| Formula | Symmetry | Functional | Result |
|---|---|---|---|
| triclinic Lu4Al2C5 | No. 2 | DFT-r2SCAN | V/N 14.3 A^3/atom |
| orthorhombic Tc3Si | No. 71 | DFT-r2SCAN | V/N 13.5 A^3/atom |
| rhombohedral scandium orthoaluminate (ScAlO3) | No. 161 | DFT-HSE06 | theoretical band gap 6.65 eV |
| trigonal Li2Pt2Ti2O9 | No. 165 | DFT-r2SCAN | ΔE_f -2.04 eV per atom |